- FeCoPdAu (#47), +1.5% [001]/[100] shear strain: DFT (PBEsol) average DOS within approximately ±0.2 eV of the Fermi level 0.862 states/eV per atom, average Fermi velocity 3.133 10⁵ m/s, spin polarization near E$_F$ -68.46 %, maximum local spin moment 3.009 μB, energy difference ΔE with respect to the unstrained lattice 1.174 meV per atom, shear stress 1.903 GPa